Simulation summary

Within r2SCAN with half a core hole, an O atom (of a hydroxyl; neighbours Ga at 1.88 Å (which has 4 O), In at 2.18 Å (6 O); H at 0.969 Å; 0.97 Å from the defect) at interstitial H (charge +1; as a hydroxyl; nearest metals Ga at 2.4 Å, In at 2.6 Å, Zn at 2.7 Å, Ga at 2.9 Å and Zn at 3.4 Å) in InGaZnO4 (amorphous, low density, 5.24 g/cm³) (remark: such values missed their lab check; a learned potential made the glass) is found to have an O K-edge onset energy relative to that of the same atom in the defect-free cell of 2.72 eV and an E_centroid(with defect) − E_centroid(without defect) for the same atom's O K-edge absorption of 1.43 eV. Within LAK on r2SCAN+rVV10 geometries, 2H-MoS2 (P63/mmc) with O on 6.25% of the S sites (2.3×10²¹ cm⁻³) (bulk layered crystal, periodic array of neutral dopants, at the undoped r2SCAN+rVV10 lattice, no spin-orbit coupling) (remark: not checked against measurements) is found to have an energy of the lowest split conduction-band-edge level in the doped crystal relative to the undoped edge of 0.044 eV, a spectral weight (split conduction band edge, lowest level) of 70 %, an E(2nd-lowest split CBM level, doped) − E_CBM(undoped) of 0.170 eV and an unfolded spectral weight of the second-lowest component of the split conduction band minimum of 25 %. Ge at the coincidence interface of Mo(110) with Ti-terminated TiN(111) (one solute atom per 0.98 nm², matched at 14:13 surface cells, rotated by 0.8°, TiN strained by 0.2% and -2.7%) was studied in r2SCAN meta-GGA (remark: not checked against measurements; an idealized interface, with no sites tried inside the TiN), where its solute free-surface segregation energy, TiN fracture surface vs bulk Mo substitutional site (negative if favourable) equals -0.89 eV. layered hexagonal GaN alloyed with Zn and Ti (8.33% and 8.33% of the cation sublattice, respectively), flat layers imposed (epitaxially strained to the (0001) plane of the wurtzite phase at +2% biaxial strain, single Ga40Zn4Ti4N48 SQS) was studied in r2SCAN meta-GGA (remark: not checked against measurements), where its a lattice parameter equals 3.267 Å and its lattice constant c equals 4.831 Å. The complex formed by substitutional F on the O site and substitutional Hf on the Si site in α-quartz SiO2 (net spin moment: 1 μB for charge 0, 0 μB for charge -1, metastable defect configuration for charge -1) was studied in r2SCAN meta-GGA (remark: it has rearranged away from the named sites; one charge is never the lowest (negative U); one vibration describes it poorly; such values missed their lab check), where its Huang–Rhys factor S for relaxation in charge state 0 from the geometry of charge state -1 equals 55, its accepting-mode phonon energy ħΩ for charge state 0, along the 0/-1 configuration coordinate equals 26 meV, its Huang–Rhys factor S for relaxation in charge state -1 from the geometry of charge state 0 equals 60, its accepting-mode phonon energy ħΩ for charge state -1, along the 0/-1 configuration coordinate equals 28 meV and its FWHM at 0 K of the luminescence from hole capture by a centre of charge -1 equals 0.62 eV. A Ga atom (bonded to 4 O; 3.57 Å from the defect) at an O vacancy holding one H (charge +1; as H on metal; the missing O was bonded to 1 In, 1 Ga and 2 Zn; nearest metals In at 2.0 Å, Zn at 2.1 Å, Zn at 2.3 Å, Ga at 2.5 Å and In at 3.6 Å) in amorphous In-Ga-Zn oxide (In:Ga:Zn = 3:2:1) was studied in HSE06 on r2SCAN geometries (remark: such values missed their lab check; a learned potential made the glass; includes a lasting rearrangement of the glass), where its nuclear quadrupole coupling constant C_Q of ⁷¹Ga equals 15.4 MHz. Re on W's site in 2H-WSe2 [P63/mmc] (net spin 0 μB at charge +1 and 1 μB at charge 0) was studied in DD-r2SCAN, where its mass-weighted structural difference ΔQ = (Σ mi ΔR_i²)^½ between charge states +1 and 0 equals 3.20 amu^½ Å and its ΔR_max between charge states +1 and 0 equals 0.16 Å. Within TASK on r2SCAN geometries, Tl-doped 4H-SiC (P6₃mc, 1.3×10²¹ cm⁻³, 2.78% of C sites substituted) (periodic supercell, dopant charge state q = 0, h site next to 4 Si, undoped r2SCAN cell parameters, site point group 3m, SOC not included) (remark: not checked against measurements; another form is close in energy, and other methods may prefer it) is found to have a calculated centre of gravity of the lowest minority-spin impurity band in the gap above the valence-band edge of 1.41 eV, a calculated bottom of the lowest minority-spin impurity band in the gap, above the valence band edge of 1.28 eV, a calculated top of the lowest minority-spin impurity-derived gap band above Ev of 1.47 eV, an occupancy f of the lowest minority-spin impurity band (IB) in the gap of 100 %, a Tl-projected weight of the lowest spin-minority gap impurity band of 32 % and a contribution of the neighbors of Tl to the lowest minority-spin impurity band in the gap of 26 %. a 4-atom Re cluster on Pt(111) (unreacted with the surface) was studied in r2SCAN+rVV10 (remark: this method missed its lab check; the program warned about an electronic state), where its heaped or upright minus flat-lying energy difference equals 1.19 eV. An Al atom (bonded to 1 H at 1.78 Å, 1 O at 1.97 Å and 4 Ti at 2.74 to 2.88 Å; bonded to the added H; in the electrode's outer plane) at interstitial H (0.9 Å outside the electrode's outer plane) in a stack of metal-insulator-metal stack (amorphous HfO2, Ti3AlC(001) electrodes) was studied in LAK ΔSCF on r2SCAN geometries (remark: atoms' shifts narrowly missed their lab check; one small model of the interface; the stack's own moments are left out; the frozen core made Al's shifts 12% off in test molecules), where its Al 2p core-level shift relative to the same atom in the defect-free structure equals 0.17 eV. Within RPBE//rev-vdW-DF2, the reaction of adsorbed Al(N(CH3)2)2 with adsorbed CuCl to Al(N(CH3)2)2Cl* + Cu* on η2 phase CuAl(001), Al/Cu-terminated, axes b < c < a (remark: this method puts whole depositions too far uphill) is found to have a ΔrE for separately adsorbed species of 0.07 eV. Within r2SCAN meta-GGA, the TaKO3 (100) surface [Pm-3m] (cubic perovskite structure, 16.0 Å slab, relaxed in the 1×1 cell, cut between atomic planes 2.00 Å apart, with K and O outermost on one side and Ta and O on the other, on the side cut with Ta and O outermost, for the K atom 2.20 Å below the outermost atom) (remark: may depend on the slab's thickness) is found to have an outward relaxation relative to the bulk-terminated position of 0.01 Å, a lateral atomic relaxation from the bulk-truncated position of 0.00 Å, a Bader effective charge Q of 0.84 e and a d_min(K-O) of 2.783 Å.